{"compound": "tetragonal Cd4SSeTe2", "space_group": "P-42m, #111", "method": "LDA", "calculated band gap [eV]": 0.4}